Computed values

We ran GGA-PBEsol on tetragonal Sr2Cu2ZnO2Se2 (I4/mmm) and found that its ΔHf is -1.47 eV per atom.
We ran HSE on trigonal BaSrAu2P2 (P-3m1) and found that its ΔHf is -0.98 eV per atom.
We ran RPA@r²SCAN on rhombohedral Ta2InC (R3m) and found that its ΔHf is -0.48 eV per atom.
We ran r²SCAN+D3(BJ)-ATM on SrInGaSnO6 (R3) and found that its ΔHf is -2.19 eV per atom.